Task: estimate the r²SCAN+SOC result for Al(B) (site 2 of 2) in β-mercury tetraborate (1/16 substitution) (remark: doubtful: the cell isn't fully relaxed).
Answer: energy of substitution -0.7 eV